Calculated properties

* CoMn2F6 (P-1): r²SCAN+U theoretical Eg (direct) 3.15 eV
* Rb2(N3)I (P4/mbm): HSE06 theoretical Eg (direct) 5.36 eV
* PtBrCl (P-1): HSE06 theoretical Eg (direct) 2.43 eV
* Rb2AuSb (Cmcm): HSE06 theoretical Eg (direct) 1.67 eV
* BaMnZnAs2 (P4/nmm): HSE06 theoretical Eg (direct) 0.65 eV
* KN3 (P4/mmm): HSE06 theoretical Eg (direct) 4.87 eV
* TlNO3 (R3m): HSE06 theoretical Eg (direct) 4.94 eV, ρ 4.73 g cm⁻³, energy above the lowest-energy combination of other phases -120 meV atom⁻¹; vs measured: TlNO3 (orthorhombic, Pnma): density = 5.55 g/cm³
* TlAu2I3 (P-42_1m): HSE06 theoretical Eg (direct) 1.76 eV
* LaAsS (Pnma): HSE06 theoretical Eg (direct) 0.59 eV, ρ 5.68 g cm⁻³
* K2S (P6_3/mmc): HSEsol theoretical Eg (direct) 3.17 eV, ρ 2.21 g cm⁻³, energy above the lowest-energy combination of other phases 73 meV atom⁻¹; vs measured: K2S (phase not stated): density = 1.805 g/cm³ (287 K, cubic)
* KNO (Cmce): r²SCANh theoretical Eg (direct) 3.97 eV, ρ 2.05 g cm⁻³, energy above the lowest-energy combination of other phases 56 meV atom⁻¹
* MoSeI (F-43m): HSE06 theoretical Eg (direct) 1.83 eV
* BaCaZr2O6 (Cmcm): HSE06 theoretical Eg (direct) 5.03 eV
* Y3Cu3Sb4 (I-43d): HSE06 theoretical Eg (direct) 0.70 eV
* K3NiF6 (P4/m): r²SCAN+U theoretical Eg (direct) 1.04 eV
* CsLiWO4 (I-4): HSE06 theoretical Eg (direct) 6.27 eV
* RbPF6 (Fm-3m): HSE06 theoretical Eg (direct) 9.31 eV
* BaSb2N4 (Pnma): r²SCAN+rVV10 theoretical Eg (direct) 0.45 eV
* calcite LuBO3: HSE06 theoretical Eg (direct) 7.35 eV
* BaAu2SiS4 (I222): HSE06 theoretical Eg (direct) 2.11 eV
* Cs2ReCl4F2 (C2/m): HSE06 theoretical Eg (direct) 3.00 eV
* NiTiAs2O6 (R3): HSE06 theoretical Eg (direct) 3.65 eV
* Sr2Lu2O5 (Cmcm): r²SCANh theoretical Eg (direct) 4.71 eV, ρ 7.54 g cm⁻³, energy above the lowest-energy combination of other phases 54 meV atom⁻¹
* CuPt-ordered Ga2AsP: HSEsol theoretical Eg (direct) 1.89 eV, ρ 4.84 g cm⁻³, energy above the lowest-energy combination of other phases 10 meV atom⁻¹; vs measured: GaP0.5As0.5 (alloy, F-43m): smallest direct gap = 2.04 eV (polycrystal, 1e+17 carriers per cm³, 300 K, electroreflectance)